Computed values

surface reaction between Zn(C2H5)2F* and RuF4* giving Ru(C2H5)F4* and Zn(C2H5)F* on ruthenium (0001) / harmonic transition-state theory on RPBE//rev-vdW-DF2 (remark: only an estimate, as no saddle converged) / log10 of the forward rate coefficient in s⁻¹ per surface site at 200 °C, for unit coverages of the reactants: 8.8 / log10 of the forward rate coefficient in s⁻¹ per surface site at 300 °C, for unit coverages of the reactants: 9.5 / log10 of the forward rate coefficient in s⁻¹ per surface site at 400 °C, for unit coverages of the reactants: 10.0 / log10 of the site-normalized backward rate constant in s⁻¹ at unit coverages, 300 °C: 1.2
the reaction CO2* → CO* + O* on Ir(111) precovered with 3.9 CH per nm², 1.03 nm² cell / harmonic transition-state theory on RPBE//rev-vdW-DF2 / 200 °C forward rate constant, log10(k/s⁻¹): -2.9 / 300 °C forward rate constant, log10(k/s⁻¹): -0.5 / 400 °C forward rate constant, log10(k/s⁻¹): 1.1 / log10 of the site-normalized backward rate constant in s⁻¹ at unit coverages, 300 °C: 2.8 / log10 γ (reaction probability per gas-phase collision with the surface, no blocking by the layer, 300 °C): -15.3
reaction CH4* → CH3* + H* on Mo(110) precovered with 7.1 CH3 per nm², surface cell area 1.12 nm² / harmonic transition-state theory on RPBE//rev-vdW-DF2 (remark: the layer rearranges into a higher form than its reference, and a lower one may exist; the reactant is unbound in this method, so this means little) / 200 °C forward rate constant, log10(k/s⁻¹): -5.6 / 300 °C forward rate constant, log10(k/s⁻¹): -2.9 / 400 °C forward rate constant, log10(k/s⁻¹): -1.0
step with initial state cyclo[CCCHCHCHCH]* and final state CCHCHCHCHC* on Rh (111) / harmonic transition-state theory on r²SCAN+rVV10//rev-vdW-DF2 (remark: the same calculation in rev-vdW-DF2 missed its lab check on barriers; the barrier may be too low, as DFT didn't follow the whole path; the slab's lower magnetic state isn't used) / 200 °C forward rate constant, log10(k/s⁻¹): 5.4 / 300 °C forward rate constant, log10(k/s⁻¹): 6.8 / 400 °C forward rate constant, log10(k/s⁻¹): 7.8 / log10 kb(300 °C) in s⁻¹, backward reaction: 0.8